Calculations on B1 PbSe (+0.8% uniaxial strain along [110]) with PET-MAD-S 1.6 (machine-learned potential) yield a lowest optical phonon at the zone centre (negative if imaginary) of 39.86 cm⁻¹.